Simulation summary

PET-MAD-S 1.6 (machine-learned potential) predicts that a hafnium substitutional on titanium (Hf_{Ti}) (site 3 of 3) in VTi3Si4 (space group Pmmm) (1 in 12) has a substitution energy of 0.42 eV.

PBEsol gives an atomically thin sheet of TiSn2S3Se3 (remark: doubtful: the cell and its end members may not have kept one structure) an energy of mixing from TiSSe and SnSSe as such sheets of 62.78 meV/atom.

LDA gives In2SeS (space group C2/m) a bulk modulus of 43 GPa.

PBE+D3(BJ) predicts that Al2SbAs (space group P-4m2) (remark: doubtful: it includes the strain energy of another functional's geometry) has an energy of formation of -0.22 eV per atom.

rev-vdW-DF2 predicts that a sheet of NiPtO4 (space group P2/m) (1 layer) has an energy of formation of -0.66 eV per atom.

PBE gives a neutral fluorine vacancy (V_{F}) (10-fold site) in CaSrF4 (space group R-3m) (24-atom cell) a net spin moment of the cell of 1 μB and a largest spin moment on one atom of 0.032 μB.

PBE gives the (110) surface of CdO (space group Fm-3m) (5.1 Å film) a computed band gap of 0.00 eV. Experimentally, bulk CdO (rocksalt, Fm-3m) has a band gap of 0.84 eV (300 K, indirect).

LDA predicts that a bismuth substitutional on silicon (Bi_{Si}) (site 5 of 5) in Si5C3Ge2 (space group Cm) (1 in 15) has a density of states within about 0.4 eV of the Fermi level of 0.148 states/eV per atom.

PBEsol gives a neutral hydrogen interstitial defect (H_{i}) in Ge3Si (space group P-6m2) (32-atom cell, Si-rich) a defect formation energy of 1.36 eV.

rVV10 predicts that the (110) surface of RhCuAl2 (space group P4/mmm) (8.4 Å film) has a density of states within about 0.2 eV of the Fermi level of 0.434 states/eV per atom.

LDA predicts that the (11-20) surface of AuAlTe2 (space group P3m1) (8.8 Å film) has a computed band gap of 1.13 eV.

r²SCAN gives a nitrogen substitutional on carbon (N_{C}) (next to 2 Mo and 4 W) in WMoC2 (space group Pmm2) (1 in 16) (remark: doubtful: it includes the strain energy of another functional's geometry) a substitution energy of -1.30 eV.

PBE gives the (11-20) surface of CuPt-ordered InGaSb2 (4.5 Å film) a mean distance to the nearest neighbour of 2.700 Å, a distance between the film's outermost nuclei of 3.075 Å and a shortest distance between two atoms of 2.647 Å.

PBE gives a nitrogen substitutional on oxygen (N_{O}) (site 1 of 2) in HfZrSi2O8 (space group I-4) (1 in 16) a substitution energy of 4.93 eV.

LAK predicts that an antimony substitutional on silicon (Sb_{Si}) (site 2 of 2) in silica (SiO2) (space group P21) (1 in 12) (remark: doubtful: it includes the strain energy of another functional's geometry) has a substitution energy of 6.14 eV.

HSE06@PBE gives the (11-20) surface of KYS2 (space group R-3m) (6.1 Å film) an electron affinity of 1.91 eV.